DFT results

compound & case & method & remark & Zr 3d core-level binding-energy shift relative to the mean line inside the defect-free orthorhombic Hf0.5Zr0.5O2 [eV] \\
\hline
layer of (100)-oriented o-Hf0.5Zr0.5O2 with an amorphous SiO2 underlayer & Zr atom (bonded to 6 O at 2.08 to 2.23 Å and 1 Cl at 2.52 Å; bonded to the added Cl; 1.5 Å into the orthorhombic Hf0.5Zr0.5O2 from the interface) at an O vacancy with added Cl (charge -1; 0.1 Å into the amorphous SiO2 from the interface) in a stack & r2SCAN ΔSCF on HSE06 geometries & atoms' shifts narrowly missed their lab check; one small model of the interface; the alloy is an ordered stand-in; includes a wider rearrangement of the stack; atoms move off their sites & -0.01 \\